Simulation summary

When W on Zr's site in monoclinic ZrO2 in P21/c (net spin 2 μB at charge 0 and 3 μB at charge -1) is calculated with HISS (remark: the host also self-traps holes; such values missed their lab check), the vertical emission energy if radiative (hole capture at charge -1) is 3.98 eV. We ran DFT-r2SCAN on a Zr-on-Si substitution (Zr_{Si}) in beta-silicon nitride in #176 (N↑ − N↓ equivalent to 0 μB at q = 0 and 1 μB at q = -1) (remark: such energies were too low in their lab check) and found that its vertical emission energy if radiative (electron capture at charge 0) is 0.37 eV, its vertical photoionization energy (electron release from charge -1) is 2.07 eV, its vertical emission energy if radiative (hole capture at charge -1) is 2.91 eV and its vertical photoionization energy (hole release from charge 0) is 4.62 eV. When a Pt-on-Si substitution (Pt_{Si}) in low quartz (silica) (N↑ − N↓ equivalent to 2 μB at q = 0 and 1 μB at q = -1) is calculated with DFT-r2SCAN (remark: such energies were too low in their lab check), the vertical emission energy if radiative (electron capture at charge 0) is 2.89 eV, the vertical photoionization energy (electron release from charge -1) is 4.80 eV, the vertical emission energy if radiative (hole capture at charge -1) is 1.81 eV and the vertical photoionization energy (hole release from charge 0) is 3.72 eV. When interstitial Ta (Ta_{i}) in diamond cubic silicon (N↑ − N↓ equivalent to 1 μB at q = 0 and 0 μB at q = -1) is calculated with DD-r2SCAN (remark: such values missed their lab check), the vertical emission energy if radiative (electron capture at charge 0) is 0.14 eV, the vertical photoionization energy (electron release from charge -1) is 0.29 eV, the vertical emission energy if radiative (hole capture at charge -1) is 0.86 eV and the vertical photoionization energy (hole release from charge 0) is 1.01 eV. We ran DFT-r2SCAN on Cu on Hf's site in monoclinic HfO2 in P21/c (net spin 2 μB at charge -1 and 1 μB at charge -2, in a metastable form at charge -1) (remark: such energies were too low in their lab check) and found that its vertical emission energy if radiative (electron capture at charge -1) is 2.18 eV. When Be at a substitutional site (Be_{C}) in diamond (carbon) (N↑ − N↓ equivalent to 2 μB at q = 0 and 1 μB at q = -1) is calculated with DFT-r2SCAN (remark: the spin is unsure; such energies were too low in their lab check), the vertical emission energy if radiative (electron capture at charge 0) is 3.47 eV, the vertical photoionization energy (electron release from charge -1) is 3.78 eV, the vertical emission energy if radiative (hole capture at charge -1) is 0.58 eV and the vertical photoionization energy (hole release from charge 0) is 0.89 eV. We ran DFT-HSE06 on a complex of a Sn-on-Ga substitution and an O vacancy defect (Sn_{Ga}–v_{O}) in InGaZnO4 (IGZO) in #10 (ordered-cation cell, O site, neighbours 2 Ga + 2 Zn, d_avg = 1.99 Å, M = 0 μB (q = +3), M = 1 μB (q = +2), metastable at q = +3) (remark: one charge is never the lowest (negative U); the pair isn't bound at some charges; such energies were too low in their lab check) and found that its vertical emission energy if radiative (electron capture at charge +3) is 0.65 eV and its vertical photoionization energy (hole release from charge +3) is 2.37 eV. We ran DFT-HSE06 on a Ge-on-N substitution (Ge_{N}) in wurtzite aluminum nitride in #186 (N↑ − N↓ equivalent to 2 μB at q = +3 and 3 μB at q = +2) (remark: one charge is never the lowest (negative U); a lower electronic state was found; such energies were too low in their lab check) and found that its vertical emission energy if radiative (electron capture at charge +3) is 2.03 eV and its vertical photoionization energy (hole release from charge +3) is 3.57 eV. We ran DFT-HSE06 on a Ga-on-Al substitution (Ga_{Al}) in alpha-alumina (N↑ − N↓ equivalent to 1 μB at q = +1 and 0 μB at q = 0) (remark: such energies were too low in their lab check) and found that its vertical emission energy if radiative (electron capture at charge +1) is 6.33 eV and its vertical photoionization energy (hole release from charge +1) is 1.78 eV. We ran DFT-HSE06 on interstitial W (W_{i}) in 4H-silicon carbide (N↑ − N↓ equivalent to 0 μB at q = +2 and 1 μB at q = +1) (remark: such energies were too low in their lab check) and found that its vertical emission energy if radiative (electron capture at charge +2) is 1.47 eV, its vertical photoionization energy (electron release from charge +1) is 2.36 eV, its vertical emission energy if radiative (hole capture at charge +1) is 0.78 eV and its vertical photoionization energy (hole release from charge +2) is 1.67 eV. When interstitial N in beta-Ga2O3 in C2/m (net spin 1 μB at charge 0 and 0 μB at charge -1, in a metastable form at charge 0) is calculated with DFT-HSE06 (remark: the host also self-traps holes; such energies were too low in their lab check), the vertical emission energy if radiative (hole capture at charge -1) is 1.17 eV. When a K-on-Ga substitution (K_{Ga}) in wurtzite gallium nitride (N↑ − N↓ equivalent to 1 μB at q = +1 and 2 μB at q = 0) is calculated with DFT-HSE06 (remark: the spin is unsure; may be a broken-symmetry spin state; such energies were too low in their lab check), the vertical emission energy if radiative (electron capture at charge +1) is 1.91 eV, the vertical photoionization energy (electron release from charge 0) is 3.08 eV, the vertical emission energy if radiative (hole capture at charge 0) is 0.14 eV and the vertical photoionization energy (hole release from charge +1) is 1.31 eV.